Simulation summary

Ge13Ru4Sm3(110) [Pm-3n, no. 223] by r2SCAN => surface energy per unit area 1.11 J m⁻²
LuNi(221) [Pm-3m, no. 221], ISPIN = 1 by r2SCAN => surface energy per unit area 1.49 J m⁻²
CaGe3La(131) [Cmcm, no. 63] by PBEsol => surface energy per unit area 0.74 J m⁻²
Sc5O2N3 [R-3m], (0001) surface by r2SCAN => surface energy per unit area 2.02 J m⁻²
Ag4Ga3Sc8Sn(100) [P4/mmm, no. 123] by r2SCAN => surface energy per unit area 1.50 J m⁻²
As2BaTh(10-14) [R-3m, no. 166] by r2SCAN => surface energy per unit area 0.56 J m⁻²
ZnB2O4 [I-4], (121) surface by r2SCAN => surface energy per unit area 1.20 J m⁻²
pyrite-type CdS2(210) [Pa-3, no. 205] by r2SCAN+rVV10 => surface energy per unit area 0.63 J m⁻²